Calculated properties

| formula | system | functional | remark | out-of-plane electric field in the film (negative when opposite to the polarization) [MV/cm] |
|---|---|---|---|---|
| orthorhombic (Pca2_1) ZrO2(001) ferroelectric capacitor with Rh(111) electrodes at zero bias | 8 cation planes thick, fcc Rh strained to fit the film, abrupt single-domain model, polarization counted from cubic fluorite | TASK on r2SCAN+rVV10 geometries | not checked against measurements | 2.4 |